DFT results

We ran hybrid DFT (HSE06) on Pd4AuIn in #12 (at 12 GPa) and found that its computed VBM–CBM gap is 0.00 eV.
We ran SCAN+rVV10 on cesium hexafluoroaurate(V) (CsAuF6) in #166 (-1% biaxial strain in the (0001) plane) and found that its computed VBM–CBM gap is 2.93 eV.
We ran hybrid DFT (HSE06) on ScAg5Si in #123 (on the lattice of ScPt5Si) and found that its computed VBM–CBM gap is 0.00 eV.
We ran DFT-PBEsol on Nb2Ta4Mo3 in #164 (on the lattice of Nb2W4Mo3) and found that its computed VBM–CBM gap is 0.00 eV.
We ran hybrid DFT (HSE06) on Sc2SiTe in R-3m and found that its computed VBM–CBM gap is 0.00 eV.
We ran QSGW on TiSiO4 in I-4 and found that its computed VBM–CBM gap is 9.09 eV.
When BaMgPH in #186 (-2% biaxial strain in the (0001) plane) is calculated with DD-RSH-CAM, the computed VBM–CBM gap is 2.09 eV.
We ran hybrid DFT (HSE06) on BeZn4S5 in I-4m2 (-1.2% biaxial strain in the (001) plane) and found that its computed VBM–CBM gap is 3.68 eV.
When In3GaP3As in #6 is calculated with hybrid DFT (HSE06), the computed VBM–CBM gap is 1.19 eV.
When MgNaAgSnS4 in I-4 (+2.4% uniaxial strain along [001]) is calculated with DFT (r2SCAN), the computed VBM–CBM gap is 1.91 eV.
We ran BEEF-vdW on Cd6SSe2Te3 in #6 and found that its computed VBM–CBM gap is 0.48 eV.
When Hg7Se4Te3 in R3m (on the lattice of Pb7Se4Te3) is calculated with DFT-PBEsol, the computed VBM–CBM gap is 0.00 eV.
When ScIn2AlN4 in #65 (-3% uniaxial strain along [001], other dimensions held) is calculated with DD-RSH-CAM, the computed VBM–CBM gap is 2.36 eV.
We ran DD-r²SCANH on MgV2O2F8 in #12 and found that its computed VBM–CBM gap is 8.63 eV.
We ran MS-B86bl on Ba2As in #139 (+1.5% biaxial strain in the (100) plane) and found that its computed VBM–CBM gap is 0.00 eV.
When Cd4Pd2GaAl in #187 (on the lattice of Mg4Pd2GaAl) is calculated with hybrid DFT (HSE06), the computed VBM–CBM gap is 0.00 eV.
When BeZn2S3 in P3m1 (at 1 GPa) is calculated with DFT (r2SCAN), the computed VBM–CBM gap is 3.37 eV.
When MnHfCl6 in R-3 is calculated with r²SCAN+rVV10, the computed VBM–CBM gap is 3.00 eV.
When In2GaAlS4 in I-4 is calculated with hybrid DFT (HSE06), the computed VBM–CBM gap is 2.25 eV.
We ran hybrid DFT (HSE06) on CaLaRh2 in #225 and found that its computed VBM–CBM gap is 0.00 eV.
When Ba2SiSe5 in #8 is calculated with hybrid DFT (HSE06), the computed VBM–CBM gap is 1.96 eV.
When wurtzite indium monoantimonide in #186 is calculated with HSE12, the computed VBM–CBM gap is 0.63 eV. Experimentally, InSb (sphalerite, F-43m) has a band gap of 0.17 eV (300 K, direct).
When Zr3Ru6SnGe2 in #71 is calculated with hybrid DFT (HSE06), the computed VBM–CBM gap is 0.57 eV.
When Li2BaSrSb2 in #164 (on the lattice of Li2BaCaSb2) is calculated with WC, the computed VBM–CBM gap is 0.28 eV.